DFT results

Task: estimate the r2SCAN result for indium gallium aluminum phosphide (InGaAlP3) (space group P3m1, No. 156) (ε_biax = +2% in the (0001) plane).
Answer: computed band gap 1.3 eV

Task: estimate the PBE result for ZnNaHCl2 (space group Pmmm, No. 47).
Answer: volume per atom 18 Å³ per atom

Task: estimate the r2SCAN result for ZnTe (space group F-43m).
Answer: average ε_∞ 7.840
Measurements on it find an electronic permittivity of 7.3 (optical dielectric constant).

Task: estimate the LDA result for tungsten vanadium carbide (W2V3C5) (space group I-4m2, No. 119).
Answer: computed band gap 0.0 eV

Q: What does PBE give for a two-dimensional crystal of BiSbSTe2 (remark: doubtful)?
A: The EA is 5.0 eV.

Q: What does r2SCAN give for LiReSbBi (space group I4/mmm, No. 139) (remark: doubtful: it includes the strain energy of another functional's geometry)?
A: The heat of formation is 0.3 eV per atom.

Task: estimate the MACE-MPA-0 (machine-learned potential) result for Ge2SiN4 (space group I-42d) (-1% biaxial strain in the (001) plane).
Answer: volume per atom 11 Å³ per atom

Task: estimate the LDA result for Ca4P2O (space group I4/mmm, No. 139) (remark: doubtful).
Answer: average ε_∞ 8.090 and mean long-wavelength refractive index 2.844